Calculated properties

PBE0@PBE gives Al3PN2 (space group Cmc21) a calculated bandgap energy of 4.13 eV.
revPBE predicts that the (110) zinc-blende GaP surface (d_slab = 9.7 Å) has a calculated bandgap energy of 1.16 eV. Measurements on bulk GaP (F-43m) find a band gap of 2.26 eV (approximate).
LDA (VWN) gives the (111) cubic intermetallic La3Sn surface (space group Pm-3m) (d_slab = 11.7 Å) a calculated bandgap energy of 0.00 eV.
PBE+D3(BJ) predicts that ZrBr4 (space group P2/c) has a calculated bandgap energy of 2.74 eV.